DFT results

Task: estimate the HSE06 result for La2NiZn (space group Amm2, No. 38) (-1.5% biaxial strain parallel to (001)).
Answer: V/N 25.9 Å^3/atom